Computed values

LAK on r2SCAN geometries run on amorphous In-Ga-Zn oxide (In:Ga:Zn = 4:1:1), O atom (bonded to 3 In at 2.03 to 2.14 Å), defect-free, quenched sample 5 (remark: such values missed their lab check; a learned potential made the glass) finished: quadrupole coupling C_Q of ¹⁷O = 4.64 MHz
harmonic transition-state theory on RPBE//rev-vdW-DF2 run on dissociation of adsorbed CH3CH(CH3)OH into adsorbed CH3CH(CH2)OH and H on Rh(111) at an EtCp precoverage of 1.9 nm⁻², 1.57 nm² cell (remark: any barrier to entering the layer is left out; may be too fast, as any rise to the separated fragments isn't counted) finished: log10 of the reaction probability per collision from the gas (300 °C, if the layer doesn't block it) = -12.6
DD-r2SCAN run on monoclinic gallium oxide, Ca–H complex (Ca(Ga)–H(i)), in its lowest form at each charge (remark: the supercell may bias an open shell's anisotropy; not checked against measurements) finished: slope of the formation energy with tensile biaxial strain in the (001) plane (charge +1, Fermi level at the valence band top) = -279 meV/%, slope of the formation energy with tensile strain under uniaxial stress along [100] (charge +1, Fermi level at the valence band top) = -89 meV/%
HISS run on sinoite (disilicon dinitride oxide), P substituting for Si (PSi), net spin 0 μB at charge -1 and 1 μB at charge -2 (remark: it has rearranged away from the named sites; one charge is never the lowest (negative U); one vibration describes it poorly; from an extrapolated curve; such values missed their lab check) finished: Huang Rhys factor (charge -2, from the geometry of charge -1) = 87